Simulation summary

transition-state theory on rev-vdW-DF2//r²SCAN+rVV10 predicts that the reaction RuCpEt(CO)2 → Ru(C5H5)Et(CO)* + CO (RuCpEt(CO)2 = dicarbonyl(cyclopentadienyl)(ethyl)ruthenium) on Si(100)-(2×1):H with one H per dimer atom (1.18 nm² cell, gas at 10 Pa) (remark: this method missed its lab check on sticking probabilities; a lower path may exist; with estimated vibrations) has a log10 of the net rate per site in s⁻¹, ignoring competing reactions (150 °C) of -21.6, a log10 of the net rate per site in s⁻¹, ignoring competing reactions (250 °C) of -17.6, a log10 of the net rate per site in s⁻¹, ignoring competing reactions (350 °C) of -14.8 and a log10 of the net rate per site in s⁻¹, ignoring competing reactions (450 °C) of -12.8.
DFT (PBEsol) predicts that In-doped wurtzite GaN with In on 8.33% of cation sites ((0001) film at +1% biaxial strain, one quasi-random Ga44In4N48 cell, single domain) (remark: the same calculation in r2SCAN+rVV10 missed its lab check) has a piezoelectric constant d33,f of a clamped film (along its normal) of 2.66 pm/V.
CCSD(T)//ωB97X-D3(BJ) predicts that the gas-phase DEA reaction RuF2(OH) + e⁻ → RuF(OH)⁻ + F (remark: not checked against measurements) has a thermochemical threshold energy at 0 K of 1.67 eV.
HSE06 on r²SCAN geometries predicts that an In atom (neighbours O at 2.05, 2.09, 2.21, 2.23 and 2.35 Å; nearest metal Ga at 2.97 Å; 5.24 Å from the defect) at an O vacancy holding one H (charge 0; as H on metal; the missing O was bonded to 1 In, 2 Ga and 1 Zn; nearest metals Ga at 1.7 Å, In at 1.8 Å, Ga at 2.1 Å, Zn at 2.6 Å and Zn at 3.6 Å) in amorphous oxide with a metal composition of In:Ga:Zn = 1:2:1 (remark: a learned potential made the glass; this form is never the stable one in HSE06) has a net s spin on the atom (in its PAW sphere) of 0.005 electrons, a net p spin on the atom (in its PAW sphere) of 0.003 electrons and a net d spin on the atom (in its PAW sphere) of 0.000 electrons.
ωB97M-V//ωB97X-D3(BJ) predicts that the reactant complex (RC) for the insertion reaction SiH$_3$N(CH$_3$)$_2$ + SiF$_2$ → CH$_3$N(CH$_3$)SiH$_2$SiHF$_2$ in the gas phase (singlet) (remark: not checked against measurements) has an enthalpy at 298 K relative to the separated reactants of -68.7 kJ/mol.
optB88-vdW//r²SCAN+rVV10 predicts that the reaction N-H* + MoO2Br2 → N-MoO2Br* + HBr at a full inhibitor layer of acetic acid (bound by AcOH + NH2* → C2H3O2* + NH3; 4.3 per nm²), less one molecule per cell, on amorphous Si$_3$N$_4$ with 4.3×10¹⁴ cm⁻² NH$_2$ and 4.3×10¹⁴ cm⁻² NH (1.16 nm² cell) (remark: not checked against measurements; its edge-sharing tetrahedra may be unusually reactive; one patch of a glass that a learned potential made; the slab has a lower form) has a transition-state energy (relative to the separated reactants) of -0.03 eV, an activation barrier (from the adsorbed state) of 1.27 eV, a shift of the transition-state energy by the inhibitor (inhibited less uninhibited surface, each at its best site) of 0.87 eV, a reaction energy (from the separated reactants to the adsorbed products) of -0.35 eV and a reaction energy (from the separated reactants to the separated products) of -0.01 eV.
BEEF-vdW + harmonic transition-state theory on rescaled rev-vdW-DF2 geometries and vibrations gives N diffusing outward at the Pt(111) surface (2.1 N atoms/nm², from its most stable site up to 2.15 Å deep to that on the surface) a log10 of the rate constant in s⁻¹ (200 °C) of 11.3, a log10 of the rate constant in s⁻¹ (300 °C) of 11.6 and a log10 of the rate constant in s⁻¹ (400 °C) of 11.8.
r²SCAN+rVV10//rev-vdW-DF2 predicts that the reaction Ta(NH)F2* → TaNF2* + H* on N-terminated ε-TaN(10-11) (remark: the same calculation in rev-vdW-DF2 missed its lab check) has an activation barrier from the adsorbed reactant of 0.99 eV.